Calculated properties

r²SCAN gives monoclinic IrRhCaP₂ (C2/m) an imaginary dielectric function ε_2 (interband only) at 0.5 eV of 29, an imaginary dielectric function ε_2 (interband only) at 0.75 eV of 27, an imaginary dielectric function ε_2 (interband only) at 1 eV of 19, an imaginary dielectric function ε_2 (interband only) at 1.25 eV of 17, an imaginary dielectric function ε_2 (interband only) at 1.5 eV of 16 and an imaginary dielectric function ε_2 (interband only) at 2 eV of 11.
r²SCAN gives CoRhGaAl (F-43m) an imaginary dielectric function ε_2 (interband only) at 3 eV of 9.8 and an imaginary dielectric function ε_2 (interband only) at 5 eV of 6.5.
r²SCAN predicts that La2Rh3PdSi4 (P-4m2) has an imaginary dielectric function ε_2 (interband only) at 3 eV of 10 and an imaginary dielectric function ε_2 (interband only) at 5 eV of 8.2.
r²SCAN predicts that tetragonal Pd₆YGe (P4/mmm) has an imaginary dielectric function ε_2 (interband only) at 0.5 eV of 24, an imaginary dielectric function ε_2 (interband only) at 0.75 eV of 20, an imaginary dielectric function ε_2 (interband only) at 1 eV of 23, an imaginary dielectric function ε_2 (interband only) at 1.25 eV of 30, an imaginary dielectric function ε_2 (interband only) at 1.5 eV of 31 and an imaginary dielectric function ε_2 (interband only) at 2 eV of 28.
r²SCAN gives HfNbSi (Pnma) an imaginary dielectric function ε_2 (interband only) at 3 eV of 14 and an imaginary dielectric function ε_2 (interband only) at 5 eV of 10.
r²SCAN gives orthorhombic SnTi₂ (Cmcm) an imaginary dielectric function ε_2 (interband only) at 0.5 eV of 44, an imaginary dielectric function ε_2 (interband only) at 0.75 eV of 41, an imaginary dielectric function ε_2 (interband only) at 1 eV of 34, an imaginary dielectric function ε_2 (interband only) at 1.25 eV of 28, an imaginary dielectric function ε_2 (interband only) at 1.5 eV of 27 and an imaginary dielectric function ε_2 (interband only) at 2 eV of 20.
r²SCAN gives tetragonal InRh₃Sc₂ (P4/mmm) an imaginary dielectric function ε_2 (interband only) at 3 eV of 9.0 and an imaginary dielectric function ε_2 (interband only) at 5 eV of 13.
r²SCAN gives orthorhombic Zn₂NiY (Cmcm) an imaginary dielectric function ε_2 (interband only) at 0.5 eV of 75, an imaginary dielectric function ε_2 (interband only) at 0.75 eV of 43, an imaginary dielectric function ε_2 (interband only) at 1 eV of 30, an imaginary dielectric function ε_2 (interband only) at 1.25 eV of 22, an imaginary dielectric function ε_2 (interband only) at 1.5 eV of 17 and an imaginary dielectric function ε_2 (interband only) at 2 eV of 14.
r²SCAN gives tetragonal Zn₃PtPd₂ (P4/mmm) an imaginary dielectric function ε_2 (interband only) at 0.5 eV of 27, an imaginary dielectric function ε_2 (interband only) at 0.75 eV of 13, an imaginary dielectric function ε_2 (interband only) at 1 eV of 12, an imaginary dielectric function ε_2 (interband only) at 1.25 eV of 12, an imaginary dielectric function ε_2 (interband only) at 1.5 eV of 11 and an imaginary dielectric function ε_2 (interband only) at 2 eV of 11.
r²SCAN predicts that tetragonal ZnRuY₂ (P4/mmm) has an imaginary dielectric function ε_2 (interband only) at 3 eV of 9.6 and an imaginary dielectric function ε_2 (interband only) at 5 eV of 10.
r²SCAN+rVV10 predicts that monoclinic BiSbAs (Cm) has an imaginary dielectric function ε_2 (interband only) at 3 eV of 17 and an imaginary dielectric function ε_2 (interband only) at 5 eV of 4.5.
r²SCAN gives tetragonal PtBaGe₃ (I4mm) an imaginary dielectric function ε_2 (interband only) at 0.5 eV of 65, an imaginary dielectric function ε_2 (interband only) at 0.75 eV of 26, an imaginary dielectric function ε_2 (interband only) at 1 eV of 34, an imaginary dielectric function ε_2 (interband only) at 1.25 eV of 22, an imaginary dielectric function ε_2 (interband only) at 1.5 eV of 12 and an imaginary dielectric function ε_2 (interband only) at 2 eV of 17.
r²SCAN gives hexagonal Ni₁₂Sr₂P₇ (P6̄) an imaginary dielectric function ε_2 (interband only) at 0.5 eV of 77, an imaginary dielectric function ε_2 (interband only) at 0.75 eV of 46, an imaginary dielectric function ε_2 (interband only) at 1 eV of 40, an imaginary dielectric function ε_2 (interband only) at 1.25 eV of 29, an imaginary dielectric function ε_2 (interband only) at 1.5 eV of 20 and an imaginary dielectric function ε_2 (interband only) at 2 eV of 15.
r²SCAN gives orthorhombic In₂Au₅Pd (Pbam) an imaginary dielectric function ε_2 (interband only) at 0.5 eV of 59, an imaginary dielectric function ε_2 (interband only) at 0.75 eV of 21, an imaginary dielectric function ε_2 (interband only) at 1 eV of 11, an imaginary dielectric function ε_2 (interband only) at 1.25 eV of 8.7, an imaginary dielectric function ε_2 (interband only) at 1.5 eV of 9.6 and an imaginary dielectric function ε_2 (interband only) at 2 eV of 12.
r²SCAN+U predicts that monoclinic MoFeSr₂O₆ (C2/m) has an imaginary dielectric function ε_2 (interband only) at 3 eV of 1.2 and an imaginary dielectric function ε_2 (interband only) at 5 eV of 4.2.
r²SCAN+rVV10 predicts that rhombohedral BiSb₃ (R3̄m) has an imaginary dielectric function ε_2 (interband only) at 3 eV of 12 and an imaginary dielectric function ε_2 (interband only) at 5 eV of 4.5.
r²SCAN predicts that Zr2CoH5 (P4/ncc) has an imaginary dielectric function ε_2 (interband only) at 0.5 eV of 40, an imaginary dielectric function ε_2 (interband only) at 0.75 eV of 30, an imaginary dielectric function ε_2 (interband only) at 1 eV of 23, an imaginary dielectric function ε_2 (interband only) at 1.25 eV of 21, an imaginary dielectric function ε_2 (interband only) at 1.5 eV of 19 and an imaginary dielectric function ε_2 (interband only) at 2 eV of 18.
r²SCAN gives tetragonal Al₂GaAuCa (I4mm) an imaginary dielectric function ε_2 (interband only) at 3 eV of 15 and an imaginary dielectric function ε_2 (interband only) at 5 eV of 5.2.
r²SCAN predicts that rhombohedral Rh₇Ba₃P₂ (R3̄m) has an imaginary dielectric function ε_2 (interband only) at 0.5 eV of 72, an imaginary dielectric function ε_2 (interband only) at 0.75 eV of 42, an imaginary dielectric function ε_2 (interband only) at 1 eV of 31, an imaginary dielectric function ε_2 (interband only) at 1.25 eV of 23, an imaginary dielectric function ε_2 (interband only) at 1.5 eV of 19 and an imaginary dielectric function ε_2 (interband only) at 2 eV of 17.
r²SCAN gives rhombohedral Au₂PdCa₄ (R3̄m) an imaginary dielectric function ε_2 (interband only) at 0.5 eV of 65, an imaginary dielectric function ε_2 (interband only) at 0.75 eV of 74, an imaginary dielectric function ε_2 (interband only) at 1 eV of 43, an imaginary dielectric function ε_2 (interband only) at 1.25 eV of 21, an imaginary dielectric function ε_2 (interband only) at 1.5 eV of 11 and an imaginary dielectric function ε_2 (interband only) at 2 eV of 8.6.
r²SCAN gives orthorhombic RuNiNb (Amm2) an imaginary dielectric function ε_2 (interband only) at 3 eV of 28 and an imaginary dielectric function ε_2 (interband only) at 5 eV of 11.
r²SCAN gives cubic Pb₃Ca (Pm3̄m) an imaginary dielectric function ε_2 (interband only) at 3 eV of 5.1 and an imaginary dielectric function ε_2 (interband only) at 5 eV of 6.8.
r²SCAN+rVV10 predicts that tetragonal TmTe₂ (P4/nmm) has an imaginary dielectric function ε_2 (interband only) at 3 eV of 11 and an imaginary dielectric function ε_2 (interband only) at 5 eV of 12.
r²SCAN predicts that Ca2AgGa4Al3 (P-4m2) has an imaginary dielectric function ε_2 (interband only) at 3 eV of 20 and an imaginary dielectric function ε_2 (interband only) at 5 eV of 5.2.
r²SCAN predicts that tetragonal GaIr₄La₂P₃ (P4̄m2) has an imaginary dielectric function ε_2 (interband only) at 0.5 eV of 35, an imaginary dielectric function ε_2 (interband only) at 0.75 eV of 26, an imaginary dielectric function ε_2 (interband only) at 1 eV of 21, an imaginary dielectric function ε_2 (interband only) at 1.25 eV of 20, an imaginary dielectric function ε_2 (interband only) at 1.5 eV of 20 and an imaginary dielectric function ε_2 (interband only) at 2 eV of 15.
r²SCAN+U gives rhombohedral NpEuO₄ (R3̄m) an imaginary dielectric function ε_2 (interband only) at 3 eV of 2.9 and an imaginary dielectric function ε_2 (interband only) at 5 eV of 4.2.
r²SCAN gives Pt2NiAl (I4/mmm) an imaginary dielectric function ε_2 (interband only) at 3 eV of 13 and an imaginary dielectric function ε_2 (interband only) at 5 eV of 5.4.
r²SCAN predicts that orthorhombic Cu₂Pd₃Si (Cmmm) has an imaginary dielectric function ε_2 (interband only) at 0.5 eV of 58, an imaginary dielectric function ε_2 (interband only) at 0.75 eV of 27, an imaginary dielectric function ε_2 (interband only) at 1 eV of 20, an imaginary dielectric function ε_2 (interband only) at 1.25 eV of 21, an imaginary dielectric function ε_2 (interband only) at 1.5 eV of 17 and an imaginary dielectric function ε_2 (interband only) at 2 eV of 15.
r²SCAN gives tetragonal Zn₄Pd₈Sr (I4/mmm) an imaginary dielectric function ε_2 (interband only) at 3 eV of 11 and an imaginary dielectric function ε_2 (interband only) at 5 eV of 4.4.
r²SCAN predicts that orthorhombic In₂Pd₈As (Immm) has an imaginary dielectric function ε_2 (interband only) at 0.5 eV of 81, an imaginary dielectric function ε_2 (interband only) at 0.75 eV of 46, an imaginary dielectric function ε_2 (interband only) at 1 eV of 31, an imaginary dielectric function ε_2 (interband only) at 1.25 eV of 26, an imaginary dielectric function ε_2 (interband only) at 1.5 eV of 23 and an imaginary dielectric function ε_2 (interband only) at 2 eV of 16.
r²SCAN gives orthorhombic ZnTi₃ (Pmmn) an imaginary dielectric function ε_2 (interband only) at 3 eV of 15 and an imaginary dielectric function ε_2 (interband only) at 5 eV of 5.7.
r²SCAN predicts that orthorhombic Hf₃CBi (Cmcm) has an imaginary dielectric function ε_2 (interband only) at 0.5 eV of 45, an imaginary dielectric function ε_2 (interband only) at 0.75 eV of 46, an imaginary dielectric function ε_2 (interband only) at 1 eV of 34, an imaginary dielectric function ε_2 (interband only) at 1.25 eV of 25, an imaginary dielectric function ε_2 (interband only) at 1.5 eV of 20 and an imaginary dielectric function ε_2 (interband only) at 2 eV of 16.